Computed values

compound & symmetry & method & result \\
\hline
CsNpF6 & R-3 & r²SCAN & E_f -3.56 eV atom⁻¹ \\
monoclinic TlCuC2N2 & P2_1/c & a learned potential, on a structure that the potential relaxed and DFT didn't & MLIP-relaxed volume (no DFT relaxation) 17.98 Å³/atom; MLIP formation energy (MLIP-relaxed structure, no DFT relaxation) 0.313 eV atom⁻¹; ΔE_MLIP vs. competing phases (MLIP-relaxed, not DFT-relaxed) 328 meV/atom \\
orthorhombic BaCrSiO4 & Pmn2_1 & r²SCAN+U & mean atomic volume 15.3 Å³/atom \\
orthorhombic Ca2PtAl & Amm2 & r²SCAN & D_calc 4.88 g/cm³; ΔE vs. competing phases 74 meV/atom; cohesive energy Ec 4.08 eV atom⁻¹; DOS(EF) 0.51 per eV per atom \\